Computed values

When Ni2AuSn4 [R-3m] (r2SCAN structure) is calculated with r2SCAN + SOC, the ρλ along the a axis at constant λ is 10.7 ×10⁻¹⁶ Ω m², the c-axis ρ₀λ figure of merit in the constant-mean-free-path approximation is 25.1 ×10⁻¹⁶ Ω m² and the constant-mean-free-path ρλ (harmonic mean over the three principal axes) is 13.2 ×10⁻¹⁶ Ω m². We ran LAK on B20 GaPt (r2SCAN structure) and found that its ρ₀λ figure of merit in the constant-mean-free-path approximation is 27.4 ×10⁻¹⁶ Ω m². When Pd$_{5}$La$_{3}$Si [Imma] (r2SCAN structure, axes a < c < b) is calculated with LAK, the ρλ along the a axis at constant λ is 26.3 ×10⁻¹⁶ Ω m², the (ρ₀λ)_b, constant mean free path is 34.1 ×10⁻¹⁶ Ω m², the c-axis ρ₀λ figure of merit in the constant-mean-free-path approximation is 38.0 ×10⁻¹⁶ Ω m² and the constant-mean-free-path ρλ (harmonic mean over the three principal axes) is 32.0 ×10⁻¹⁶ Ω m². When In$_{4}$Rh$_{2}$Zr$_{5}$ [Pbam] (r2SCAN structure, axes c < a < b) is calculated with HSE06, the ρλ along the a axis at constant λ is 89.8 ×10⁻¹⁶ Ω m², the (ρ₀λ)_b, constant mean free path is 209 ×10⁻¹⁶ Ω m², the c-axis ρ₀λ figure of merit in the constant-mean-free-path approximation is 15.0 ×10⁻¹⁶ Ω m² and the constant-mean-free-path ρλ (harmonic mean over the three principal axes) is 36.4 ×10⁻¹⁶ Ω m².